Calculated properties

PBE+D3 run on Si5C4Ge (space group Cm), +0.5% uniaxial deformation along [100] finished: near-Fermi-level density of states (DOS, window half-width ≈ 0.2 eV) = 0.107 states/eV per atom
PBEsol run on WMoGeSi3 (space group Amm2), +3% uniaxial strain along [100] (remark: doubtful) finished: near-Fermi-level density of states (DOS, window half-width ≈ 0.2 eV) = 0.111 states/eV per atom